Crystal & Symmetry & System & Method & Result \\
\hline
PbZnCu$_2$Se$_4$ & I$\bar{4}$ & 4 GPa & r2SCAN & lattice parameter a 5.648 angstrom; unit-cell parameter c 11.31 angstrom; mass density 6.585 g cm⁻³; nearest-neighbor distance averaged over all atoms 2.405 angstrom; shortest Se nearest-neighbour distance 2.355 angstrom; longest center-to-vertex distance in the Se coordination polyhedron 2.676 angstrom \\
TiGeO4 & I-4m2 & -2% biaxial strain in the (001) plane & HSE06 & lattice parameter a 3.618 angstrom; unit-cell parameter c 9.849 angstrom; mass density 4.752 g cm⁻³; nearest-neighbor distance averaged over all atoms 1.876 angstrom; shortest Ge nearest-neighbour distance 1.861 angstrom; longest center-to-vertex distance in the Ge coordination polyhedron 1.910 angstrom \\